Relaxed structures from a DFT study of a free-standing 2.03 nm diameter [100] nanowire of TiSi2 (Fddd); with a the shortest axis and c the longest, 111 atoms per repeat

They can include metastable forms, forms that only their symmetry keeps from distorting, and reference structures, such as a clean host or a free molecule. Many lattices were held, and may come from another functional.

A wire (74 Si and 37 Ti atoms), relaxed in PBEsol:
111
Lattice="4.7813 0 0 0 31.2 0 0 -15.6 27.02" pbc="T F F"
Si 2.391 2.604 4.993
Si 2.39 12.996 4.993
Ti 0.065 3.785 5.078
Si 2.51 5.087 5.098
Si 4.711 6.493 5.084
Ti 2.391 7.8 5.055
Si 0.07 9.107 5.084
Si 2.271 10.513 5.098
Ti 4.717 11.815 5.078
Si 1.318 0.585 7.061
Ti 3.677 1.743 7.115
Si 1.269 3.022 7.138
Si 3.512 12.578 7.138
Ti 1.104 13.857 7.115
Si 3.463 15.015 7.061
Si 3.622 4.435 7.197
Ti 1.219 5.795 7.172
Si 3.589 7.122 7.185
Si 1.192 8.478 7.185
Ti 3.562 9.806 7.172
Si 1.16 11.165 7.197
Ti 0.094 -0.223 9.184
Si 2.449 0.88 9.236
Si 2.332 14.72 9.236
Ti 4.687 15.823 9.184
Si 0.052 2.408 9.274
Ti 2.43 3.696 9.299
Si 0.027 5.081 9.297
Si 2.393 6.463 9.304
Ti 0 7.8 9.298
Si 2.388 9.137 9.304
Si 4.755 10.519 9.297
Ti 2.351 11.904 9.299
Si 4.729 13.192 9.274
Si 1.347 -0.953 11.19
Si 3.434 16.553 11.19
Si 3.697 0.23 11.36
Ti 1.243 1.702 11.382
Si 3.621 3.011 11.399
Si 1.216 4.421 11.396
Ti 3.599 5.764 11.401
Si 1.198 7.106 11.404
Si 3.583 8.494 11.404
Ti 1.182 9.836 11.401
Si 3.566 11.179 11.396
Si 1.16 12.589 11.399
Ti 3.538 13.898 11.382
Si 1.084 15.37 11.36
Si 0 -1.252 13.51
Ti 2.391 -0.291 13.51
Si 0 1.145 13.51
Si 2.391 2.426 13.51
Ti 0 3.757 13.51
Si 2.391 5.089 13.51
Si 0 6.473 13.51
Ti 2.391 7.8 13.51
Si 0 9.127 13.51
Si 2.391 10.511 13.51
Ti 0 11.843 13.51
Si 2.391 13.174 13.51
Si 0 14.455 13.51
Ti 2.391 15.891 13.51
Si 0 16.852 13.51
Ti 3.538 1.702 15.638
Si 1.16 3.011 15.621
Si 3.566 4.421 15.624
Ti 1.182 5.764 15.619
Si 3.583 7.106 15.615
Si 1.198 8.494 15.615
Ti 3.599 9.836 15.619
Si 1.216 11.179 15.624
Si 3.621 12.589 15.621
Ti 1.243 13.898 15.638
Si 1.084 0.23 15.66
Si 3.697 15.37 15.66
Si 3.434 -0.953 15.829
Si 1.347 16.553 15.83
Si 4.729 2.408 17.746
Ti 2.351 3.696 17.721
Si 4.755 5.081 17.723
Si 2.388 6.463 17.716
Ti 0 7.8 17.722
Si 2.393 9.137 17.716
Si 0.027 10.519 17.723
Ti 2.43 11.904 17.721
Si 0.052 13.192 17.746
Ti 4.687 -0.223 17.836
Si 2.332 0.88 17.784
Si 2.449 14.72 17.784
Ti 0.094 15.823 17.836
Si 1.16 4.435 19.823
Ti 3.562 5.794 19.848
Si 1.192 7.122 19.835
Si 3.589 8.478 19.835
Ti 1.219 9.805 19.848
Si 3.622 11.165 19.823
Ti 1.104 1.743 19.905
Si 3.512 3.022 19.882
Si 1.269 12.578 19.882
Ti 3.677 13.857 19.905
Si 3.463 0.585 19.959
Si 1.318 15.015 19.959
Ti 4.717 3.785 21.942
Si 2.271 5.087 21.922
Si 0.07 6.493 21.936
Si 4.711 9.107 21.936
Si 2.51 10.513 21.922
Ti 0.065 11.815 21.942
Si 2.39 2.604 22.027
Ti 2.391 7.8 21.965
Si 2.391 12.996 22.027

A wire (74 Si and 37 Ti atoms), relaxed in r2SCAN:
111
Lattice="4.7813 0 0 0 31.2 0 0 -15.6 27.02" pbc="T F F"
Si 2.455 2.649 4.902
Si 2.326 12.951 4.902
Ti 0.103 3.795 5.047
Ti 4.678 11.804 5.047
Si 2.565 5.075 5.088
Si 4.676 6.512 5.069
Ti 2.391 7.8 5.059
Si 0.105 9.088 5.069
Si 2.217 10.525 5.088
Si 1.333 0.473 7.079
Ti 3.685 1.678 7.084
Si 1.294 2.908 7.08
Ti 1.227 5.778 7.14
Ti 3.554 9.822 7.139
Si 3.488 12.692 7.08
Ti 1.097 13.922 7.084
Si 3.448 15.127 7.079
Si 3.639 4.402 7.177
Si 3.594 7.111 7.182
Si 1.187 8.489 7.182
Si 1.143 11.198 7.177
Ti 0.09 -0.277 9.189
Si 2.45 0.82 9.227
Si 0.053 2.383 9.248
Si 4.728 13.217 9.248
Si 2.331 14.78 9.227
Ti 4.691 15.877 9.189
Ti 2.426 3.663 9.274
Si 0.03 5.053 9.28
Si 2.387 6.464 9.29
Ti 0 7.8 9.293
Si 2.395 9.136 9.29
Si 4.751 10.547 9.28
Ti 2.355 11.937 9.274
Si 1.351 -1.002 11.188
Si 3.43 16.602 11.188
Si 3.694 0.182 11.363
Ti 1.236 1.67 11.375
Si 3.619 2.979 11.387
Si 1.213 4.41 11.387
Ti 3.597 5.754 11.39
Si 1.2 7.09 11.4
Si 3.582 8.51 11.4
Ti 1.184 9.846 11.39
Si 3.568 11.19 11.387
Si 1.162 12.621 11.387
Ti 3.545 13.93 11.375
Si 1.087 15.418 11.364
Si 0 -1.312 13.51
Ti 2.391 -0.344 13.51
Si 0 1.082 13.51
Si 2.391 2.396 13.51
Ti 0 3.722 13.51
Si 2.391 5.063 13.51
Si 0 6.473 13.51
Ti 2.391 7.8 13.51
Si 0 9.127 13.51
Si 2.391 10.537 13.51
Ti 0 11.878 13.51
Si 2.391 13.204 13.51
Si 0 14.518 13.51
Ti 2.391 15.944 13.51
Si 0 16.912 13.51
Ti 3.545 1.67 15.645
Si 1.162 2.979 15.633
Si 3.568 4.41 15.633
Ti 1.184 5.754 15.63
Si 3.582 7.09 15.62
Si 1.199 8.51 15.62
Ti 3.597 9.846 15.63
Si 1.213 11.19 15.633
Si 3.619 12.621 15.633
Ti 1.236 13.93 15.645
Si 1.087 0.182 15.656
Si 3.694 15.418 15.657
Si 3.43 -1.002 15.832
Si 1.351 16.602 15.832
Ti 2.355 3.663 17.746
Si 4.751 5.053 17.74
Si 2.395 6.464 17.73
Ti 0 7.8 17.727
Si 2.387 9.136 17.73
Si 0.03 10.547 17.74
Ti 2.426 11.937 17.746
Ti 4.691 -0.277 17.831
Si 2.331 0.82 17.793
Si 4.728 2.383 17.772
Si 0.053 13.217 17.772
Si 2.45 14.78 17.793
Ti 0.09 15.877 17.831
Si 1.143 4.402 19.843
Si 1.187 7.111 19.838
Si 3.594 8.489 19.838
Si 3.639 11.198 19.843
Si 3.448 0.473 19.941
Ti 1.097 1.678 19.936
Si 3.488 2.908 19.94
Ti 3.554 5.778 19.881
Ti 1.227 9.822 19.88
Si 1.293 12.692 19.94
Ti 3.685 13.922 19.936
Si 1.333 15.127 19.941
Si 2.217 5.075 21.932
Si 2.565 10.525 21.932
Ti 4.678 3.796 21.973
Si 0.105 6.512 21.951
Ti 2.391 7.8 21.961
Si 4.676 9.088 21.951
Ti 0.103 11.805 21.973
Si 2.326 2.649 22.118
Si 2.455 12.951 22.118
